* the reaction MoBr2* + H* → MoBr* + HBr* on Mo(110): optB88-vdW//rev-vdW-DF2 (remark: this method puts whole depositions too far uphill) reaction energy with each species adsorbed separately 2.50 eV
* PhSH adsorbed on bare monoclinic WO3(001), coverage 0.92 per nm², intact: r²SCAN+rVV10 E_def(surface) 0.17 eV, energy cost of distorting the adsorbate from its free geometry to its adsorbed geometry 0.02 eV, interaction energy of adsorbate and substrate frozen in their adsorbed geometries -1.27 eV, nonlocal dispersion component of E_ads -0.44 eV
* gaseous TaOI2, name: diiodooxotantalum: ωB97M-V without VV10//ωB97X-D3(BJ) dipole moment 1.93 D
* *CH3 + *O → *CH2 + *OH on W(110): rev-vdW-DF2 TS C···H distance (bond cleavage) 1.59 Å, d(H–O) at the transition state for the incipient bond 1.21 Å, transition-state imaginary-mode wavenumber with immobile slab atoms, sign dropped 1362 cm^-1, Bader charge on the adsorbate in the transition state (net) -1.52 e, ZPVE correction to the forward barrier height -0.13 eV
* Ru(C2H4)Cl(CO)3* → RuCl(CO)3* + C2H4* on Al-terminated RuAl(100): r²SCAN+rVV10//rev-vdW-DF2 (remark: the same calculation in rev-vdW-DF2 missed its lab check; further bonds break past the saddle) activation energy from the adsorbed reactant 0.97 eV
* As_S point defect in suspended monolayer 1T-ZrS2: r²SCAN+rVV10 (remark: one charge is never the lowest in HSE06 (negative U); such values missed their lab check) (+/0) charge transition level above the VBM 0.63 eV, donor ionization energy (+/0) 0.90 eV, CTL (+1/0) w.r.t. vacuum -6.17 eV, acceptor ionization energy (0/-) 0.59 eV, (0/-) charge transition level below the CBM 0.95 eV, CTL (0/-1) w.r.t. vacuum -6.21 eV
* gas-phase dissociation ZnEt(iBu) → Zn(iBu) + C2H5: PBE0-D3(BJ)//ωB97X-D3(BJ) (remark: not checked against measurements) D_0 2.69 eV
* beta-silicon carbide, substitutional platinum on the carbon site, q = +1, spin S = 1/2: r²SCAN on-site spring constant k_min of platinum in the most compliant direction 21.6 eV/Å², Pt self-force constant in the principal direction of intermediate stiffness 21.6 eV/Å², Pt self-force constant along the stiffest principal axis 25.4 eV/Å²
* amorphous In-Ga-Zn oxide (In:Ga:Zn = 3:1:2), O atom (of a hydroxyl; neighbours Zn at 2.02 Å (which has 4 O), In at 2.24 Å (5 O); H at 0.985 Å; 0.98 Å from the defect) at interstitial H (charge -1; as a hydroxyl; nearest metals Zn at 2.4 Å, Zn at 2.4 Å, Zn at 2.6 Å, In at 2.6 Å and In at 2.7 Å): HSE06 on r²SCAN geometries (remark: such values missed their lab check; a learned potential made the glass; it may ionize in a larger cell; metals trap two of the electrons, and in HSE06 such forms are almost never as stable as charge +1; the sign means little, as η is near 1) ¹⁷O C_Q -5.03 MHz, EFG asymmetry parameter η 0.93
* a 2-atom Ni cluster on bare AlN(10-10), lowest form found, unreacted with the surface: PBEsol (remark: the same calculation in r2SCAN+rVV10 missed its lab check) Eb/n relative to isolated adatoms (positive = attractive) 0.55 eV, energy cost of splitting off one atom as an isolated adatom 1.11 eV, energy per atom above the bulk-metal reference 1.57 eV, binding energy per atom relative to free atoms (positive = bound) 3.89 eV
* α-cristobalite SiO2(101) with 4.9 Q3 silanols (single Si-OH) per nm², reaction O-HfCl3* + H2Se → O-HfCl2(SeH)* + HCl (co-reactant's ligand exchange; following O-H* + HfCl4 → O-HfCl3* + HCl; the grafted Hf is bonded to one O and one OH of the surface), lateral cell area of 1.63 nm²: transition-state theory on HSE06-D3(BJ)//r²SCAN+rVV10 (remark: r2SCAN+rVV10 missed its lab check on barriers; a lower path may exist; the products lie above the transition state) log10 of the surface reaction rate constant in s⁻¹, starting from the adsorbed state, at 300 °C 4.5, log10 of the surface reaction rate constant in s⁻¹, starting from the adsorbed state, at 400 °C 5.6
* the Σ29 (730)[001] symmetric tilt grain boundary in bcc Fe: r²SCAN (remark: r2SCAN probably overstates its magnetism) radius of the largest interstitial hole, to the nearest nucleus 2.01 Å